Simulation summary

| compound | symmetry | theory | result |
|---|---|---|---|
| Cd2TeSe | P-4m2 | r2SCAN+rVV10 | m$_{h}$* (ab plane) 0.55 m_0; effective mass of holes in the c direction 0.70 m_0 |
| Rb$_{2}$TaSBr$_{5}$ | No. 107 | r2SCAN+rVV10 | m$_{h}$* (ab plane) 2.4 m_0; effective mass of holes in the c direction 0.89 m_0 |
| CsYSeS | No. 164 | r2SCAN+rVV10 | m$_{h}$* (ab plane) 0.59 m_0 |
| LuOsH5 | Cmcm | r²SCAN | effective mass of holes in the c direction 0.46 m_0; hole effective mass along the a axis 8.0 m_0; m*$_{h}$,b 42 m_0 |
| Rb$_{2}$Zn$_{3}$PtF$_{12}$ (rubidium zinc platinum fluoride) | No. 166 | r²SCAN | m$_{h}$* (ab plane) 1.1 m_0 |
| Rb$_{2}$MgPu$_{2}$S$_{6}$ (rubidium magnesium plutonium sulfide) | No. 12 | r2SCAN+rVV10 | hole mass 4° off the a-axis 1.7 m_0; m*$_{h}$,b 4.2 m_0; hole effective mass at 4° from the c* axis 16 m_0 |
| SrBi$_{2}$PdO$_{6}$ (strontium bismuth palladium oxide) | No. 146 | r²SCAN | m$_{h}$* (ab plane) 4.8 m_0; effective mass of holes in the c direction 5.0 m_0 |
| Tl2Sr3O6 | Pbam | r²SCAN | m*$_{h}$,b 1.1 m_0; hole effective mass along the a axis 2.2 m_0; effective mass of holes in the c direction 2.8 m_0 |
| BaZnO$_{2}$ (barium zinc oxide) | No. 166 | r²SCAN | m$_{h}$* (ab plane) 2.3 m_0; effective mass of holes in the c direction 1.2 m_0 |
| VPO$_{4}$ | No. 9 | r2SCAN+U | hole mass 5° off [10−1] 3.1 m_0; hole effective mass along [101] 3.3 m_0; m*$_{h}$,b 3.4 m_0 |
| Y$_{5}$As$_{2}$O$_{10}$Cl | No. 12 | r²SCAN | hole mass 8° off the a-axis 2.4 m_0; hole effective mass at 8° from the c* axis 10 m_0; m*$_{h}$,b 13 m_0 |
| CdZn$_{3}$Se$_{4}$ (cadmium zinc selenide) | No. 115 | r2SCAN+rVV10 | m$_{h}$* (ab plane) 0.63 m_0; effective mass of holes in the c direction 0.75 m_0 |
| CsKFeCl$_{4}$ (cesium potassium iron chloride) | No. 4 | r2SCAN+U+rVV10 | hole effective mass along the a axis 7.0 m_0; m*$_{h}$,b 8.5 m_0 |
| MnGe$_{2}$I$_{6}$ | No. 162 | r2SCAN+U+rVV10 | m$_{h}$* (ab plane) 1.1 m_0; effective mass of holes in the c direction 1.5 m_0 |
| Mn(SO4)F | C2/c | r2SCAN+U | hole mass 4° off [101] 1.6 m_0; m*$_{h}$,b 4.9 m_0; hole mass 3° off [10−1] 5.2 m_0 |
| C$_{11}$H$_{10}$O$_{2}$ | No. 4 | r2SCAN+rVV10 | m*$_{h}$,b 3.1 m_0; hole mass 2° off the a-axis 8.2 m_0; hole effective mass at 2° from the c* axis 32 m_0 |